Computed values

Task: estimate the PBEsol result for substitutional Ag at the Al site of the Σ5 (310)[001] symmetric tilt grain boundary in CsCl-type NiAl (solute coverage of one atom per 0.78 nm²) (remark: not checked against measurements).
Answer: ΔE_seg for the lowest-energy segregation site, bulk NiAl substitutional reference (negative = attractive) -0.66 eV